Formula; Space group; Theory; Calculated E_g [eV]
tetragonal F4HgZn; I4_1/a; r2SCAN; 2.5